La2FeSi3 [Fmmm, No. 69] was studied in r²SCAN, where its number of electrons in occupied 5d states per La atom equals 2.2, its occupied La 5d band center relative to the Fermi level equals -2.26 eV, its number of electrons in occupied 4f states per La atom equals 0.2, its occupied La 4f band center relative to the Fermi level equals -1.55 eV, its number of electrons in occupied 3d states per Fe atom equals 6.7 and its occupied Fe 3d band center relative to the Fermi level equals -2.34 eV.
YScCuIn [F-43m, No. 216] was studied in r²SCAN, where its number of electrons in occupied 4d states per Y atom equals 2.3, its occupied Y 4d band center relative to the Fermi level equals -2.10 eV, its number of electrons in occupied 3d states per Sc atom equals 1.7, its occupied Sc 3d band center relative to the Fermi level equals -1.65 eV, its number of electrons in occupied 3d states per Cu atom equals 9.7 and its occupied Cu 3d band center relative to the Fermi level equals -2.91 eV.
RuC4O4I2 [C2/c, No. 15] was studied in r2SCAN+rVV10, where its number of electrons in occupied 5p states per I atom equals 5.4 and its occupied I 5p band centre relative to the VBM equals -0.82 eV.
Within r²SCAN, NaCuHfSe2S [Cmcm] is found to have a number of electrons in occupied 3d states per Cu atom of 9.7, an occupied Cu 3d band centre relative to the VBM of -2.54 eV, a number of electrons in occupied 5d states per Hf atom of 2.7, a number of electrons in occupied 4p states per Se atom of 4.8, an occupied Se 4p band centre relative to the VBM of -3.13 eV and a number of electrons in occupied 3p states per S atom of 4.9.
Li2Rh2P [P4/mbm, No. 127] was studied in r²SCAN, where its number of electrons in occupied 4d states per Rh atom equals 8.4, its occupied Rh 4d band center relative to the Fermi level equals -2.94 eV, its number of electrons in occupied 3p states per P atom equals 3.5 and its occupied P 3p band center relative to the Fermi level equals -5.13 eV.
Within r2SCAN+rVV10, C17H19NO2S [Cc, No. 9] is found to have a number of electrons in occupied 2p states per N atom of 3.7, an occupied N 2p band centre relative to the VBM of -6.69 eV, a number of electrons in occupied 3p states per S atom of 3.8 and an occupied S 3p band centre relative to the VBM of -3.27 eV.
Tl2Po5 [C2/m, No. 12] was studied in r2SCAN+rVV10, where its number of electrons in occupied 6s states per Tl atom equals 1.9, its occupied Tl 6s band center relative to the Fermi level equals -5.28 eV, its number of electrons in occupied 6p states per Tl atom equals 1.2, its occupied Tl 6p band center relative to the Fermi level equals -3.46 eV, its number of electrons in occupied 6p states per Po atom equals 4.0 and its occupied Po 6p band center relative to the Fermi level equals -2.43 eV.
HfSnMoO6 [P4_2nm, No. 102] was studied in r²SCAN, where its number of electrons in occupied 4d states per Mo atom equals 3.7, its occupied Mo 4d band centre relative to the VBM equals -3.92 eV, its number of electrons in occupied 2p states per O atom equals 5.0 and its occupied O 2p band centre relative to the VBM equals -4.75 eV.
C12H12NaO12Y [C2221] was studied in r2SCAN+rVV10, where its number of electrons in occupied 2p states per O atom equals 4.8 and its occupied O 2p band centre relative to the VBM equals -3.45 eV.
Sr2Al2Si [C2/m] was studied in r²SCAN, where its number of electrons in occupied 3p states per Al atom equals 2.7, its occupied Al 3p band center relative to the Fermi level equals -2.15 eV, its number of electrons in occupied 3p states per Si atom equals 3.5 and its occupied Si 3p band center relative to the Fermi level equals -2.73 eV.
Within r2SCAN+rVV10, C28H20Br2HgN8O2 [P-1, No. 2] is found to have a number of electrons in occupied 5d states per Hg atom of 10, an occupied Hg 5d band centre relative to the VBM of -5.92 eV, a number of electrons in occupied 2p states per C atom of 2.6, an occupied C 2p band centre relative to the VBM of -5.27 eV, a number of electrons in occupied 2p states per O atom of 4.6 and an occupied O 2p band centre relative to the VBM of -3.67 eV.
RaBe2As2 [I4/mmm, No. 139] was studied in r²SCAN, where its number of electrons in occupied 4s states per As atom equals 1.4, its occupied As 4s band centre relative to the VBM equals -10.55 eV, its number of electrons in occupied 4p states per As atom equals 4.1 and its occupied As 4p band centre relative to the VBM equals -2.73 eV.
LaSc2Pd9 [P4/mmm, No. 123] was studied in r²SCAN, where its number of electrons in occupied 5d states per La atom equals 2.2, its occupied La 5d band center relative to the Fermi level equals -2.96 eV, its number of electrons in occupied 4f states per La atom equals 0.3, its occupied La 4f band center relative to the Fermi level equals -2.47 eV, its number of electrons in occupied 3d states per Sc atom equals 1.7 and its occupied Sc 3d band center relative to the Fermi level equals -2.57 eV.
ZrCo4Ga3 [R-3m, No. 166] was studied in r²SCAN, where its number of electrons in occupied 4d states per Zr atom equals 3.3, its occupied Zr 4d band center relative to the Fermi level equals -3.05 eV, its number of electrons in occupied 3d states per Co atom equals 7.9, its occupied Co 3d band center relative to the Fermi level equals -2.08 eV, its number of electrons in occupied 4s states per Ga atom equals 1.1 and its occupied Ga 4s band center relative to the Fermi level equals -7.57 eV.
La2FeRuSi2 [P-4m2] was studied in r²SCAN, where its number of electrons in occupied 4d states per Ru atom equals 7.4, its occupied Ru 4d band center relative to the Fermi level equals -2.72 eV, its number of electrons in occupied 3p states per Si atom equals 2.8 and its occupied Si 3p band center relative to the Fermi level equals -2.97 eV.
Li2ZnSiO4 [Pmn2_1, No. 31] was studied in r²SCAN, where its number of electrons in occupied 3d states per Zn atom equals 9.9, its occupied Zn 3d band centre relative to the VBM equals -3.83 eV, its number of electrons in occupied 3p states per Si atom equals 0.9, its occupied Si 3p band centre relative to the VBM equals -3.79 eV, its number of electrons in occupied 2p states per O atom equals 5.3 and its occupied O 2p band centre relative to the VBM equals -2.19 eV.